First-principles data

Within transition-state theory on HSE06-D3(BJ)//r²SCAN+rVV10, the etch step (*Ge)GeF3 + HCl(g) → *GeH + GeClF3(g) (HCl breaking the last Ge-Ge back bond; once the site has reacted with 2 F2) on Ge(100)-2×1 with the dangling bond of every dimer atom saturated by one F (1.28 nm² supercell) (remark: r2SCAN+rVV10 missed its lab check on barriers; other bonds change too) is found to have a log10 of the forward rate per vacant site (s⁻¹) from the gas at a reactant partial pressure of 1 Torr and 25 °C of -20.8, a log10 of the forward rate per vacant site (s⁻¹) from the gas at a reactant partial pressure of 1 Torr and 250 °C of -10.9, a log10 of the forward rate per vacant site (s⁻¹) from the gas at a reactant partial pressure of 1 Torr and 600 °C of -5.4, a log10 k (k in s⁻¹, reaction from the adsorbed state, 25 °C) of -16.0, a log10 k (k in s⁻¹, reaction from the adsorbed state, 250 °C) of -3.9 and a log10 k (k in s⁻¹, reaction from the adsorbed state, 600 °C) of 2.6.
Within transition-state theory on rev-vdW-DF2//r²SCAN+rVV10, the etch step (*O)2Si(OH)2 + H2O(g) → (*O)Si(OH)3 + *OH (H2O breaking the Si-O back bond; once the site has reacted with 1 H2O) on α-cristobalite SiO$_{2}$(101) with 4.9 × 10¹⁴ NH$_{2}$ cm⁻² (1.63 nm² supercell) (remark: r2SCAN+rVV10 missed its lab check on barriers; the surface is metastable, as it has a lower form) is found to have a log10 of the forward rate per vacant site (s⁻¹) from the gas at a reactant partial pressure of 1 Torr and 25 °C of -14.3, a log10 of the forward rate per vacant site (s⁻¹) from the gas at a reactant partial pressure of 1 Torr and 250 °C of -7.6, a log10 of the forward rate per vacant site (s⁻¹) from the gas at a reactant partial pressure of 1 Torr and 600 °C of -3.9, a log10 k (k in s⁻¹, reaction from the adsorbed state, 25 °C) of -10.5, a log10 k (k in s⁻¹, reaction from the adsorbed state, 250 °C) of -0.8 and a log10 k (k in s⁻¹, reaction from the adsorbed state, 600 °C) of 4.3.